r2SCAN+rVV10 gives GeF4 (I-43m) a net magnetization of 0.00 μB per atom.